Computed values

## Na<sub>4</sub>Fe<sub>3</sub>ZnAs<sub>4</sub> (Pmm2)
PBE results
longest Fe–X distance (X = first-shell neighbor): 2.889 Å